crystal, space group, system, method, result
scheelite ZrGeO4 (001) surface, -, t_film = 5.3 Å, PBE0@PBE, ionization potential 9.09 eV
CuAg2Ir9, "Pm, monoclinic", -, PBEsol, calculated density 19.49 g/cc; mean NN distance 2.661 Å; a-axis lattice constant 6.464 Å; b 2.723 Å; c-axis lattice parameter 10.08 Å; cell angle beta (conventional cell) 105.3 degrees